Computed values

BiAlTe [Pnma, no. 62], (0 0 1) slab / r2SCAN+rVV10 / surface formation energy: 0.46 J/m²
V5MoN6 [P-62m, no. 189], (21-30) slab / r²SCAN / surface formation energy: 3.32 J/m²
ZrW2N4 [Pnnm, no. 58], (0 1 0) slab / r²SCAN / surface formation energy: 2.12 J/m²
CaPo [P63/mmc], (20-23) surface / r²SCAN / surface formation energy: 0.51 J/m²
OsTe3 [Pnnm], (100) surface / r2SCAN+rVV10 / surface formation energy: 0.70 J/m²
Mg4Pd3Cu [Im-3m], (310) surface / r²SCAN / surface formation energy: 1.42 J/m²
Cs4SiTe4 [P-43n, no. 218], (1 0 0) slab / r2SCAN+rVV10 / surface formation energy: 0.24 J/m²
Li5Sr3Si4 [P-6, no. 174], (12-30) slab / r2SCAN+rVV10 / surface formation energy: 0.34 J/m²
RbKZn3Te4 [Ima2, no. 46], (1 0 0) slab / r2SCAN+rVV10 (remark: may be polar) / surface formation energy: 0.76 J/m²
BaMg2N2 [P-3m1, no. 164], (0001) slab / r²SCAN / surface formation energy: 0.67 J/m²
AuBS2 [I-42d, no. 122], (1 1 4) slab / r²SCAN (remark: perhaps lowered by a distortion) / surface formation energy: 0.17 J/m²
Na2NiTiO4 [Pbcm, no. 57], (1 1 0) slab / r2SCAN+U / surface formation energy: 0.99 J/m²
TaZn2Ga [P4/mmm, no. 123], (1 1 2) slab / r²SCAN / surface formation energy: 1.81 J/m²
Al3BS6 [P21/c, no. 14], (1 1 0) slab / r²SCAN (remark: perhaps lowered by a distortion) / surface formation energy: 0.44 J/m²
ordered CuMg2.5Cd1.5I9 [P321, no. 150], (01-11) slab / r2SCAN+rVV10 / surface formation energy: 0.15 J/m²
Ca2PdH4 [Pnma], (010) surface / r²SCAN / surface formation energy: 0.61 J/m²
NaSc2AsS2 [R-3m, no. 166], (01-15) slab / r²SCAN / surface formation energy: 0.65 J/m²
ZnPt4S5 [I-4m2, no. 119], (1 0 7) slab / r²SCAN (remark: may be polar) / surface formation energy: 0.96 J/m²
Zn5O4S [P63/mmc, no. 194], (0001) slab, alt. termination / r²SCAN / surface formation energy: 1.65 J/m²
Fr2GeO3 [Cmce, no. 64], (0 1 0) slab / GGA-PBEsol / surface formation energy: 0.11 J/m²
Cs4VSe4 [P-421c, no. 114], (1 1 2) slab / r²SCAN (remark: perhaps lowered by a distortion) / surface formation energy: 0.18 J/m²
Nb6AlSn [Pm-3, no. 200], (3 1 2) slab / GGA-PBEsol / surface formation energy: 2.26 J/m²
LiAuGe2Cl6 [Pa-3, no. 205], (1 1 1) slab / r²SCAN / surface formation energy: 0.12 J/m²
Y2SnSbTe3 [R3m, no. 160], (0001) slab / r2SCAN+rVV10 / surface formation energy: 0.15 J/m²